Computed values

RPBE//rev-vdW-DF2 gives decomposition of adsorbed BHN(CH3)2 to adsorbed N(CH3)2 and adsorbed BH on the Mo(111) surface an activation barrier from the adsorbed reactant of 0.61 eV.
rev-vdW-DF2 predicts that the reaction cyclo[CH(CH2CH3)CH2CH2CH2CH2]* → cyclo[C(CH2CH3)CH2CH2CH2CH2]* + H* on Ru(0001) (remark: this method missed its lab check) has an activation barrier from the adsorbed reactant of 0.84 eV and an energy of the transition state relative to the gas-phase reactant of -0.01 eV.
rev-vdW-DF2 predicts that IrO(acac)* → Ir(acac)* + O* on the Ir(111) surface (acac: acetylacetonate) (remark: this method missed its lab check) has an activation barrier from the adsorbed reactant of 0.59 eV.